Simulation summary

Formula; Symmetry; Method; ⟨ε_2^inter⟩ (800–2500 nm)
MnPdAuZn; I-4m2; r2SCAN; 27